First-principles data

We ran rev-vdW-DF2 on the surface reaction CH2CHCHCH2O* + O* ⟶ CH2CHCCH2O* + OH* on the Ru(10-11) slab and found that its C-H distance in the transition state (breaking bond) is 1.44 Å, its H-O distance in the transition state (forming bond) is 1.37 Å, its magnitude of the transition state's imaginary frequency (rigid slab) is 1520 cm-1, its net Bader charge on the adsorbate in the transition state is -1.61 e and its zero-point correction to the forward barrier is -0.13 eV. When an isolated neutral Sn–Ba atom pair (zero of energy at infinitely separated atoms, lowest electronic state obtained) is calculated with scalar-relativistic PBE0 (remark: not checked against measurements), the interaction energy (1.4 Å apart) is 67.98 eV, the interaction energy (1.5 Å apart) is 47.59 eV, the interaction energy (1.6 Å apart) is 33.15 eV, the interaction energy (1.8 Å apart) is 15.63 eV, the interaction energy (2 Å apart) is 6.877 eV and the interaction energy (2.2 Å apart) is 2.586 eV. When V_O–H complex near the a-SiO2/a-InGaZnO4 interface (0.3 Å from interface 1 on the amorphous SiO2 side) is calculated with HISS (remark: one site in one model; the passivant doesn't stay bonded at the defect; its depth differs with its charge; the same calculation in HSE06 missed its lab check), the transition level above valence band of amorphous InGaZnO4 (+3/+1) is 2.60 eV. We ran DFT (r2SCAN) on Ag_Sc at the Σ5 (210)[001] STGB in L1₂ Al3Sc (solute coverage of one atom per 1.12 nm²) (remark: not checked against measurements) and found that its Rice-Wang change in the work of separation per solute atom (negative if embrittling) (solute at its most stable site on either fracture surface) is -0.26 eV, its change in the work of separation per area (solute at its most stable site on either fracture surface) is -0.04 J/m² and its free-surface segregation energy from a substitutional site in bulk Al3Sc (negative if bound) (solute at its most stable site on either fracture surface) is -1.32 eV. When W at the Ga position in zincblende gallium(III) arsenide (F-43m, #216) (1 × 10^20 defects per cm^3, each with charge +1 and 2 unpaired electrons, no phonon scattering by free carriers) is calculated with HSE06 (partly with r²SCAN force constants) + T-matrix and Boltzmann transport (remark: the same calculation in r2SCAN missed its lab check on dopants that give free carriers; the defect's scattering is probably a little low; leaves out scattering by the defect's spin or reorientation), the lattice thermal conductivity at 300 K (free paths limited by boundaries to 20 nm) is 5.70 W/(m K), the lattice thermal conductivity at 300 K (free paths limited by boundaries to 100 nm) is 11.1 W/(m K) and the lattice thermal conductivity at 300 K (free paths limited by boundaries to 1000 nm) is 18.6 W/(m K). We ran r²SCAN+rVV10 on ferroelectric orthorhombic (Pca2_1) ZrO2(001) sandwiched between short-circuited Si-terminated NiSi2(001) electrodes (film thickness 8 cation planes, fluorite-structured NiSi2 strained in-plane to match the film, atomically sharp interfaces, single-domain state, P measured from cubic fluorite) (remark: not checked against measurements) and found that its mean out-of-plane polar cation-anion offset in the bulk is 0.29 Å. When an isolated neutral Cs–Hf atom pair (lowest-energy electronic state found) is calculated with scalar-relativistic r²SCAN, the highest occupied orbital energy (1.5 Å apart) is -3.33 eV, the highest occupied orbital energy (1.6 Å apart) is -3.20 eV, the highest occupied orbital energy (1.8 Å apart) is -3.22 eV, the highest occupied orbital energy (2 Å apart) is -2.87 eV, the highest occupied orbital energy (2.2 Å apart) is -2.72 eV and the highest occupied orbital energy (2.4 Å apart) is -2.65 eV. We ran transition-state theory on rev-vdW-DF2//r²SCAN+rVV10 on the reaction [C4H12NSi]* + Ru(tmm)(CO)3 → [C4H12NSi]Ru(tmm)(CO)2* + CO (Ru(tmm)(CO)3 = tricarbonyl(trimethylenemethane)ruthenium) at a full inhibitor layer of bis(dimethylamino)dimethylsilane (bound by SiMe2(NMe2)2 + H* → SiC4H12N* + C2H7N; 3.1 per nm²) on amorphous Ta2O5 with 4.7 OH per nm² (1.27 nm² cell, gas at 10 Pa) (remark: not checked against measurements; an unconfirmed saddle; one patch of a glass that a learned potential made; the slab has a lower form; with estimated vibrations) and found that its Arrhenius activation energy of the reaction from the adsorbed state (250 °C) is 1.78 eV, its log10 of the rate constant of the reaction from the adsorbed state in s⁻¹ (250 °C) is -4.2, its log10 of the reverse rate constant in s⁻¹ (250 °C) is 8.1 and its log10 of the reaction probability per collision (250 °C) is -19.3. When hexagonal pentatitanium trisilicide (Ti5Si3) (P63/mcm, #193) is calculated with RPBE on rescaled r²SCAN geometries, the formation energy is -0.8 eV/atom. Experiment gives it a formation enthalpy of -138.4 kcal/mol (298 K). We ran RPBE on a lone Au adatom at an A-type step edge on the Au(111) surface (remark: the same calculation in r2SCAN+rVV10 missed its lab check on barriers) and found that its hopping barrier on the upper terrace is 0.116 eV, its hopping barrier along the step's foot is 0.414 eV, its barrier for descending the step by a hop, from its upper edge is 0.207 eV, its Ehrlich-Schwoebel barrier by a hop (descent saddle less terrace saddle) is -0.100 eV, its barrier for descending the step by exchange, from its upper edge is 0.228 eV and its Ehrlich-Schwoebel barrier by exchange (descent saddle less terrace saddle) is -0.079 eV. We ran HSE06 on r²SCAN+rVV10 geometries on a freestanding rutile-type TiO2 (P42/mnm) nanosheet with (101) faces and a thickness of 3 cation layers (clean slab) (remark: not checked against measurements; these methods wrongly put other TiO2 phases below rutile) and found that its energy relative to the bulk rutile (P42/mnm) phase is 664.4 meV per cation. When an F atom (bonded to Al of the surface) of reacted XeF2 (split into Xe (with no bond to the surface) and 2 × F (on Al)) on F/a-Al2O3 at 7.2 F atoms nm⁻² (areal coverage of 0.90 per square nanometer) is calculated with PBEsol ΔSCF on r²SCAN+rVV10 geometries (remark: its lab check passed, but had no case like this; one small patch, and a learned potential made the glass; the surface is metastable, as it has a lower form; other products may be lower), the core-level F 1s binding energy (from the vacuum level of the adsorbate-free surface, calibrated to one measured line) is 690.67 eV. We ran DFT (r2SCAN) on H_O (one H on an O site) in amorphous In-Ga-Zn oxide with In:Ga:Zn = 1:2:1 (q = -1, d(H–Ga) = 1.58 Å, 2.20 Å, d_min(H···O) = 2.39 Å) (remark: a learned potential made the glass; this method's wavenumbers just missed their lab check) and found that its highest harmonic wavenumber of H is 1849 cm-1 and its Bader charge of H is -0.46 e. When atomic H adsorbed on α-cristobalite SiO2(101) with 4.9 single silanols per nm² (surface concentration 0.61E14 cm-2) is calculated with rev-vdW-DF2//r²SCAN+rVV10 (remark: the same calculation in r2SCAN+rVV10 missed its lab check), the adsorption energy (negative if bound) is -0.07 eV and the adsorption energy (against half a free H2 molecule) is 2.36 eV. When the gas-phase ion-pair formation e⁻ + MoOCl(OEt) → MoOCl⁻ + OEt⁺ (rearranged) + e⁻ is calculated with PBE0-D3(BJ)//ωB97X-D3(BJ) (remark: not checked against measurements; a ground state's spin is unsure), the thermochemical threshold energy at 0 K is 9.08 eV. We ran rev-vdW-DF2 on the band of the bend of SiH bonded to three Si (6 modes per cell) at the reacting site after the step AsH3(g) → AsH2* + H* (at two bonded surface atoms (bare Si and bare Si)) on otherwise H-covered Si(110) (1.3 nm² cell) (remark: not checked against measurements; the product may have lower forms) and found that its infrared intensity (per cell, field normal to the surface) is 4.2 km/mol.